DFT results

Q: What does DFT (r2SCAN) give for MgCu₂SiSe₂S₂ (#42)?
A: The na is 2.501, the nb is 2.557 and the refractive index nc (E ∥ c) is 2.638.

Q: What does DFT (r2SCAN) give for Ti₂C (#227) (remark: without LO-TO splitting)?
A: The highest optical phonon frequency at Γ is 721 cm^-1.

Q: What does HSE06 + SOC give for electrons as charge carriers in Mg₂BaO₃ (#71)?
A: The Seebeck coefficient (1e+18 cm⁻³ doping, 600 K) is -522 μV K⁻¹, the Seebeck coefficient (1e+19 cm⁻³ doping, 600 K) is -326 μV K⁻¹, the Seebeck coefficient (1e+20 cm⁻³ doping, 600 K) is -153 μV K⁻¹ and the Seebeck coefficient (1e+21 cm⁻³ doping, 600 K) is -52 μV K⁻¹.

Q: What does PBEsol + SOC give for Ir₂RhSc₄ (#166)?
A: The superconducting critical temperature Tc at μ* = 0.10 is 0.00 K and the superconducting critical temperature Tc at μ* = 0.16 is 0.00 K.

Q: What does hybrid DFT (HSE06) give for SrCaMnSe3 (Cmcm)?
A: The high-frequency dielectric constant is 5.26, the index of refraction is 2.29, the optical birefringence is 0.076, the reflectance in the transparent region below the gap is 0.154 and the clamped-ion polarisability is 21.9 Å³ per formula unit.

Task: estimate the DFT (r2SCAN) result for Ti₄GeSi₇ (#2) (remark: without LO-TO splitting).
Answer: highest optical phonon frequency at Γ 454 cm^-1

Task: estimate the DFT (r2SCAN) result for BaAl4As2O12 (I4/m) (at 300 K).
Answer: phononic part of the thermal conductivity 12 W m⁻¹ K⁻¹, isotopically pure lattice thermal conductivity 12 W m⁻¹ K⁻¹, polycrystalline lattice thermal conductivity (100 nm grain size) 7.5 W m⁻¹ K⁻¹, lattice thermal diffusivity αL 4.7 mm²/s, volumetric heat capacity at constant volume 2.65 MJ/(m³ K) and heat-capacity-weighted relative anharmonic linewidth (% of phonon frequency) 0.77

Task: estimate the DFT (r2SCAN) result for Ge(TeO3)2 (P21/c).
Answer: temperature coefficient of the valence band edge at 300 K (fixed lattice) 0.46 meV/K, zero-point shift ΔE_VBM without lattice expansion 242 meV and VB edge energy shift ΔEv at 300 K excluding lattice expansion 322 meV